At the PBE+D3 level, In$_4$PAsSb$_2$ in Aem2 (remark: doubtful: it includes the strain energy of another functional's geometry) shows a ΔE relative to the I$\bar{4}$ configuration of 1.232 meV per atom.

At the DFT (LDA) level, westerveldite (FeAs) (+2.4% equibiaxial strain in (010)) shows a net magnetic moment μ of 0.00 μB per atom.

According to DFT (PBEsol), Hg$_6$SeTe$_5$ in Cm has an average volume per atom of 33.6 Å^3/atom.

According to rVV10, ordered Mo$_{0.5}$W$_{0.5}$Te$_2$ in P$\bar{6}$m2 has a Voigt–Reuss–Hill shear modulus of 27.68 GPa, an E$_{Hill}$ of 67.63 GPa, an elastic stiffness coefficient c$_{11}$ of 117.2 GPa, an elastic stiffness coefficient c$_{12}$ of 28.79 GPa and an elastic stiffness coefficient c$_{13}$ of 14.23 GPa.